DFT results

| Crystal | Space group | System | Theory | N(E) within ~0.4 eV of EF [states/eV per atom] | Spin polarisation near the Fermi level [%] | Largest on-site spin moment [Bohr magnetons] |
|---|---|---|---|---|---|---|
| hcp Co | P63/mmc | Ga substituting for Co, 1 in 36 | r2SCAN meta-GGA | 0.846 | -66.67 | 1.847 |